Compound, System, Method, Remark, Result
OH-terminated amorphous Al2O3 (7.2 OH nm⁻²), "reaction [C6H6N]* + WCl5 → Cl* + [C6H6N]WCl4 at a full inhibitor layer of aniline (bound by aniline + OH* → C6H6N* + H2O; 4.5 per nm²), less one molecule per cell,, slab cell with a surface area of 1.11 nm²", HSE06-D3(BJ)//r²SCAN+rVV10, not checked against measurements; one patch of a glass that a learned potential made; the slab has a lower form, ΔE_r for non-interacting reactants going to non-interacting products -0.53 eV
a-Si3N4 with 4.3 NH2/nm² and 4.3 NH/nm², "reaction N-H* + SiMe3Cl → N-SiMe3* + HCl (SiMe3Cl = chlorotrimethylsilane), slab cell with a surface area of 1.16 nm²", HSE06-D3(BJ)//r²SCAN+rVV10, not checked against measurements; its edge-sharing tetrahedra may be unusually reactive; one patch of a glass that a learned potential made; the adsorbed by-product has given its proton to another atom; the slab has a lower form, ΔE_rxn (separated reactants → adsorbed products) -0.86 eV; desorption energy of the gaseous by-product 0.85 eV
surface reaction CH3CO* + O* ⟶ CH2CO* + OH* on the Co(0001) slab, -, RPBE//rev-vdW-DF2, not checked against measurements, ΔE_r (each adsorbed species calculated separately) 0.59 eV
"Br-transfer step from adsorbed SiBr(CH3)3 to the W(110) surface, SiBr(CH3)3* → Si(CH3)3* + Br*", -, RPBE//rev-vdW-DF2, not checked against measurements, ΔE_r (each adsorbed species calculated separately) -1.07 eV
clean Ru(0001), "reaction Hf(NMe2)4 → C8H23HfN4* + H* (by C-H scission; Hf(NMe2)4 = tetrakis(dimethylamido)hafnium) at a full inhibitor layer of iodoethane (bound by EtI → C2H4* + I* + ½ H2; 2.5 per nm²), less one molecule per cell,, slab cell with a surface area of 1.57 nm²", r²SCAN+rVV10, "not checked against measurements; no path to this product was searched; the inhibitors move aside, over an unknown barrier", ΔE_rxn (separated reactants → adsorbed products) -1.56 eV
reaction TiCpCl3* → Ti(cyclo[CCHCHCHCH])Cl3* + H* on Si-terminated C54-TiSi2(111), -, r²SCAN+rVV10//rev-vdW-DF2, this method puts whole depositions too far uphill, ΔE_r (each adsorbed species calculated separately) -0.18 eV
reaction Ir(MeCp)(cod)* + O* → Ir(cod)* + cyclo[C(CH3)(O)CHCHCHCH]* on Ir(111), "cod: 1,5-cyclooctadiene", r²SCAN+rVV10//rev-vdW-DF2, this method puts whole depositions too far uphill, ΔE_r (each adsorbed species calculated separately) -2.66 eV
conversion of adsorbed Al(CH3)2Cl and adsorbed TiF4 into adsorbed Al(CH3)2ClF and adsorbed TiF3 on Al-terminated Al3Ti(110), -, optB88-vdW//rev-vdW-DF2, this method puts whole depositions too far uphill; an adsorbate has partly split, ΔE_r (each adsorbed species calculated separately) 0.14 eV
clean Mo(110), "reaction MoCl5 → MoCl4* + Cl* (dissociative adsorption), lateral cell area of 1.12 nm²", r²SCAN+rVV10, not checked against measurements, "reaction energy at the most stable site found, from separated reactants to product -8.30 eV"
standard-density a-SiO2 network prepared by the bond-switch technique, "reaction Si-O + H2O → Si-OH + H-O of one molecule with one Si-O bond, lowest of all such bonds tested", rev-vdW-DF2 on r²SCAN+rVV10 geometries, the same calculation in r2SCAN+rVV10 missed its lab check on reaction energies; the glass is a bond-switching model, overall reaction energy from the free gas molecule and guest-free glass to the product (negative if downhill) -0.74 eV
NiF2(ads) → NiF(ads) + F(ads) on NiSi(111) with mixed Ni/Si termination, -, optB88-vdW//rev-vdW-DF2, this method puts whole depositions too far uphill; a bond is so stretched that an adsorbate may be little more than its pieces, ΔE_r (each adsorbed species calculated separately) -1.19 eV
ring-opening step cyclo[CCCHCHCHCH]* -> CCHCHCHCHC* on the Rh(111) surface, -, RPBE//rev-vdW-DF2, not checked against measurements, ΔE_r (each adsorbed species calculated separately) -0.05 eV
the reaction Al(CH3)2Cl2* + NiCl* → Al(CH3)Cl2* + Ni(CH3)Cl* on Al/Ni-terminated NiAl(110), -, rev-vdW-DF2, this method puts whole depositions too far uphill, ΔE_r (each adsorbed species calculated separately) -0.66 eV
CH3CH(CH3)NCHCNCH(CH3)CH3(ads) → CH3CH(CH3)NCHCNC(CH3)CH3(ads) + H(ads) on Si-terminated NiSi2(111), -, rev-vdW-DF2, not checked against measurements, ΔE_r (each adsorbed species calculated separately) 0.33 eV
CHNH* dissociation into CH* and NH* on the N/Ti-terminated TiN(100) surface, -, rev-vdW-DF2, not checked against measurements, ΔE_r (each adsorbed species calculated separately) 1.20 eV
"silicon (100) surface, 2×1 dimer reconstruction, with one hydrogen atom on each dimer atom", "reaction Si-H* + aniline → Si-NHPh* + H2, slab cell with a surface area of 1.18 nm²", r²SCAN+rVV10, not checked against measurements, ΔE_rxn (separated reactants → adsorbed products) -0.38 eV; ΔE_r for non-interacting reactants going to non-interacting products -0.31 eV; desorption energy of the gaseous by-product 0.06 eV